Calculated properties

| Formula | Space group | System | Functional | Remark | Result | observed |
|---|---|---|---|---|---|---|
| Mg2ZnPd | Fm-3m | - | WC+SOC | - | density of states within about 0.2 eV of the Fermi level 0.307 states/eV per atom; mean Fermi velocity 10.98 10⁵ m/s | - |
| In2AlGaSSe3 | P3m1 | Fe substituting for Al, 1 in 4 | PBE+D3(BJ) | - | net spin moment of the cell 3 μB; largest spin moment on one atom 2.774 μB | - |
| InAlPSb | R3m | (11-20) surface, 6.4 Å film | GGA-PBEsol | - | computed band gap 0.27 eV | - |
| Li3Al2 | R-3m | (0001) face, film thickness 4.7 Å | GGA-PBE | - | computed band gap 0.00 eV | - |
| bismuth tellurium chloride | P6_3mc | atomically thin sheet, 3-layer stack | HSE06@PBE | doubtful: the step to a band edge, which was taken from another method's bands, may not hold here | ionization energy 7.22 eV | - |
| BiSb3Se2Te4 | - | Sb_{Te}^0 defect (site 1 of 4) in a sheet, 20-atom host supercell | PBE+D3(BJ) | doubtful | work function 5.06 eV | - |
| Si3GeC2 | Cc | (010) face, film thickness 15.1 Å | PBE+D3(BJ) | doubtful: it includes the strain energy of another functional's geometry | surface energy 1.67 J/m2 | - |
| elemental thallium | - | (0001)-oriented film, thickness ~14 Å, Cd replacing the outermost Tl atoms | SCAN | - | density of states within about 0.2 eV of the Fermi level 0.621 states/eV per atom | - |
| PbSnSeS | - | atomically thin sheet | GGA-PBE | doubtful: the cell and its end members may not have kept one structure | energy of mixing from PbSnS2 and PbSnSe2 as such sheets 10.60 meV/atom | - |
| NbSSe | P-3m1 | atomically thin sheet, 4-layer stack | PBE+D3(BJ) | - | work function 5.61 eV | - |
| gallium mononitride | Cmc2_1 | Eu_{Ga} defect, 25% Eu doping, -1.2% biaxial strain in the (11-20) plane | GGA-PBEsol | - | lattice constant a 3.549 Å; lattice constant b 5.444 Å; lattice constant c 5.121 Å; mean distance from the doped site to its 4 nearest neighbours 2.180 Å; change in volume per atom 10.67 % | - |
| zinc-blende ZnO | - | - | GGA-PBE | - | lattice constant a 4.629 Å | a = 4.463 Å (zinc blende) |
| carbon | R-3m | atomically thin sheet, 3-layer stack | r2SCAN+rVV10 | doubtful | work function 4.33 eV | C (graphene): work function 4.5 eV (monolayer, pristine, undoped) |
| Co3Si | P6_3/mmc | - | r2SCAN meta-GGA | - | density of states within about 0.4 eV of the Fermi level 1.055 states/eV per atom | - |
| zinc-blende AlAs | F-43m | neutral As-on-Al antisite, 54-atom cell | HSE06@PBE | - | computed widest gap near the Fermi level 0.576 eV; computed gap between filled and empty levels 0.576 eV | undoped AlAs (F-43m): band gap 2.16 eV (298 K) |
| RhPt | P4/mmm | (110) face, film thickness 7.7 Å | DFT-LDA | - | density of states within about 0.2 eV of the Fermi level 1.628 states/eV per atom | - |
| ZnInAlO4 | Imma | - | DFT-LDA | - | formation energy -2.28 eV/atom | - |
| Hf2ZrTiO8 | I-4 | - | rVV10+U | doubtful: it includes the strain energy of another functional's geometry | energy of mixing from HfZrO4 and HfTiO4 in the I41/a structure -0.135 meV/atom | - |
| VPt2 | - | (001)-oriented film, ≈13-Å-thick layer | rev-vdW-DF2 | - | work function 5.51 eV | - |
| zinc-blende beryllium selenide | F-43m | - | GGA-PBEsol | - | hole mass (harmonic mean over directions) 0.350 m_e; highest zone-centre vibration of the computed cell 610.2 cm⁻¹ | - |
| Ga3Al2AsSb4 | Imm2 | - | PET-OMat-S (machine-learned potential) | - | shear modulus (Hill average) 29.52 GPa; Young's modulus (Hill average) 73.48 GPa; Poisson's ratio (Hill average) 0.245; Vickers hardness (empirical estimate) 4.457 GPa | - |
| Pb2SSe | P4/mmm | (110) face, film thickness 9.0 Å | GGA-PBE | - | electron affinity 3.46 eV | - |
| PdAu3 | I4/mmm | neutral O interstitial, 32-atom cell, Au-rich | SevenNet-l3i5 (machine-learned potential) | - | formation energy 1.24 eV | - |
| MnFeP2S6 | C2 | - | DFT-LDA | - | net magnetic moment 0.78 μB/atom | - |